Simulation summary

Compound	Symmetry	Case	Functional	Ionization potential [eV]
PoHgSe2	C2/m	sheet, 4 layers	HSEsol	5.39
trigonal Cs<sub>2</sub>LiCrBr<sub>6</sub>(10-10) slab	P-3m1	19.3-Å-thick slab	HSE06 hybrid DFT	6.29
trigonal Li<sub>2</sub>TeCl<sub>6</sub>	P-31m	free-standing 2D crystal, 3 ML	vdW-DF3-opt1	7.36
tetragonal Rb<sub>2</sub>MgCl<sub>2</sub>I<sub>2</sub>(100) slab	I4/mmm	10.2-Å-thick slab	r2SCAN meta-GGA	5.66